Computed values

HF-mediated aqueous cleavage, with H3O⁺, of the Si-Si bond of Si(OH)F-Si on a cage edge, in a ten-atom silicon cluster model capped with H mimicking a (100) face, with 3 extra water molecules treated explicitly, 1 mol L⁻¹ preassembled etchant, via an associative pathway; ωB97M-V/SMD//B3LYP-D4 (remark: this method missed its lab check); Gibbs energy barrier at 25 °C (largest rise from the reactants or any minimum reached first) 81.7 kJ/mol; log10 of the Eyring rate per bond in s⁻¹ (25 °C, 1 mol/L of preassociated etchant) -1.5
[Y(NH2OH)(H2O)7]³⁺(aq) ⇌ [Y(NH2O)(H2O)6]²⁺(aq) + H2O(aq) + H⁺(aq), ligand, in any protonation state: hydroxylamine; ωB97M-V/SMD//B3LYP-D4 with no outer waters and a literature proton hydration energy (remark: this method missed its lab check; the method's mean absolute error on like measurements is 4.1 log units); pKa at 25 °C 4.2; standard Gibbs energy of reaction at 25 °C 23.9 kJ/mol
(101) surface of α-cristobalite SiO2 with 4.9 Q³ silanols per nm², reaction O-La(iPrCp)2* + H2O + H2O → O-La(iPrCp)(OH)* + iPrCpH + H2O (co-reactant's ligand exchange; following O-H* + La(iPrCp)3 → O-La(iPrCp)2* + iPrCpH; the grafted La is bonded to two O and two OH of the surface), 1.63 nm² surface cell; r2SCAN+rVV10; length of the new La-O bond in the product 2.24 Å
Al(C2H5)(acac) adsorbed on Al-terminated Ni2Al3(10-11), acac: acetylacetonate; rev-vdW-DF2 (remark: this method missed its lab check); formation energy (against Al(s), CH4(g), H2O(g) and H2(g)) 2.55 eV
bare monoclinic-phase ZrO2 (-111) substrate, Cl atom (bonded to 2 Zr of the surface) of reacted WCl6 (split into Cl5W (on O and Zr) and Cl (on Zr)), surface concentration Γ = 0.75 nm⁻²; r2SCAN on r2SCAN+rVV10 geometries (remark: other products may be lower); Bader charge of Cl (ground state) -0.71 e; Bader charge of Cl (with the core hole, counting its charge) 0.01 e; adsorbate's gain of Bader electrons with the core hole (which overstates the charge transfer) 0.21
cubic InAl3P4 (space group P-43m, cubic), copper substituting for indium, ordered alloy; HSE06 (remark: this method missed its lab check on levels); emission width at 300 K (hole capture at charge -2) 0.26 eV
indium zinc oxide (amorphous, 2 In per 1 Zn), O atom (neighbours Zn at 1.92 Å (which has 4 O), In at 2.07 Å (6 O), In at 2.09 Å (5 O)), non-defective cell, melt-quench realization 4; r2SCAN (remark: not checked against measurements; a learned potential made the glass); initial-state O 1s binding-energy shift (relative to its element's mean in the defect-free film) -0.66 eV
reaction TiCl4* → TiCl3* + Cl* on Al-terminated γ-TiAl(110) precovered with 6.6 C2H5 per nm², 1.37 nm² surface supercell; r2SCAN+rVV10//rev-vdW-DF2 (remark: the same calculation in rev-vdW-DF2 missed its lab check on clean surfaces' barriers; the surface itself rearranges; the energy of spin polarization is rev-vdW-DF2's; the program warned about an electronic state; an adsorbed state may be short-lived; the saddle has no imaginary mode on a rigid slab; the layer rearranges into a higher form than its reference, and a lower one may exist; may include a further rebuilding of the surface; the slab's lower magnetic state isn't used); activation barrier from the adsorbed reactant 1.80 eV